First-principles data

Nb4Ni4O24Sb3Ta [P1] by r²SCAN+U => net magnetic moment μ 0.00 Bohr magnetons per atom
HgBeTe2 [Pna21], (110) surface by r²SCAN+rVV10 => surface energy per unit area 0.34 J m-2
B4TaZr [P6/mmm] by r²SCAN => enthalpy of formation -0.89 eV/atom
CaCdO2 [R-3m] by r²SCAN => K0 131 GPa
Si2P2Se [Imm2] by r²SCANh => calculated Eg 1.66 eV
B2Hf2N [P-6m2] by r²SCAN => modulus of rigidity 219 GPa, Young's modulus E 515 GPa
FePd4 [I4/m] by r²SCAN => net magnetic moment μ 0.92 Bohr magnetons per atom
cubic germanium monosulfide [Fm-3m], (100) slab by r²SCAN => surface energy per unit area 0.09 J m-2
AlHfZn2 [P4/mmm], (212) slab by GGA-PBEsol => work function Φ 4.06 eV
B2Be2HLuO7 [C2] by r²SCAN+rVV10 => mass per unit volume 4.31 g cm⁻³, atomisation energy per atom 6.46 eV/atom
Sn2TeSe [Pmc21] by r²SCAN+rVV10 => enthalpy of formation -0.36 eV/atom
C2Mg5N10Sn3 [R-3m] by DD-r²SCANH with spin-orbit coupling => excess of the smallest direct bandgap over the fundamental bandgap at the DD-r2SCANH level 0.03 eV